DFT results

Hf(CpH)Cp adsorbed on Hf/N-terminated HfN(100) / rev-vdW-DF2 / d(Hf_ads–N_surf), shortest: 2.23 Å / shortest bond from adsorbate Hf to surface Hf: 3.22 Å / d(C_ads–Hf_surf), shortest: 2.39 Å / d(H_ads–Hf_surf), shortest: 2.24 Å / longest Hf-C bond length in the adsorbate: 2.59 Å / maximum C-C bond length within the adsorbate: 1.54 Å